NbWSe4 (niobium tungsten selenide), sheet / DFT-HSE06 (remark: doubtful: a reported test of magnetic order or of stability may not show what is said of it) / calculated band-gap energy 0.0 eV
Ag2Ga2SeS3 (C2) / DFT-PBEsol (remark: doubtful) / low-frequency dielectric constant 11
In2GaNAs2 (P3m1) / DFT-r2SCAN / D(E) averaged from about 0.4 eV below to about 0.4 eV above EF 0.083 states/eV per atom
Pd2LiBi (Fm-3m), (110) surface, 6.8 Å film / DFT-PBE / D(E) averaged from about 0.2 eV below to about 0.2 eV above EF 0.427 states/eV per atom
NbMoAl10 intermetallic (R-3), Zn-on-Al substitution (Zn_Al) (next to 9 Al and 3 Nb), 2.5% Zn doping / rev-vdW-DF2 / D(E) averaged from about 0.4 eV below to about 0.4 eV above EF 0.261 states/eV per atom
PtCdSb3 (platinum cadmium antimonide) (I4mm), sheet, 1 monolayer / PBE+D3(BJ) (remark: doubtful) / electron work function 4.3 eV
ordered BiSbS0.5TeSe1.5 (Pm) / PBE+D3(BJ) (remark: doubtful: the gap is so narrow that the bands may be inverted) / electron effective mass 0.14 mₑ
ordered Si0.75Ge0.25O2 (Cmmm), neutral Si vacancy (V_Si) (site 1 of 2), 24-atom host supercell, chemical potentials taken from the elemental phases / DFT-PBE / defect formation enthalpy ΔHf 13.4 eV
PbGeSi6C6Sn2 (Pm) / AM05 / D(E) averaged from about 0.4 eV below to about 0.4 eV above EF 0.162 states/eV per atom
LiAsSe2 (C2/m), (110) surface, 5.4 Å film / PET-OMAD-S (machine-learned potential) / E_surf 0.2 J/m²
ScAuGe (F-43m), (110) surface, 8.9 Å film / PBE+rVV10L (remark: doubtful: it includes the strain energy of another functional's geometry) / E_surf 1.6 J/m²
SiO2, (001) film, about 9 Å thick, with Se for the outermost O / HSEsol / valence band maximum below the vacuum level 7.2 eV
ordered CdTe0.5Se0.5 (P-4m2), vanadium-on-Cd substitution, 1/16 substitution / DFT-r2SCAN / total spin magnetic moment of the cell 3 μ_B / highest spin magnetic moment among all atomic sites 2.435 μ_B
Zr (zirconium), (0001) film, roughly 8 angstroms thick / PBE+SOC / electron work function 3.5 eV
ordered In0.25Ga0.75P0.5As0.5 (Cm), (010)-oriented surface, 6.0 Å thick / DFT-PBEsol / conduction band minimum below the vacuum level 4.9 eV
B2Te5 (I4/m) / r2SCAN+D3(BJ)-ATM+SOC (remark: doubtful: it includes the strain energy of another functional's geometry) / ΔHf 0.2 eV atom⁻¹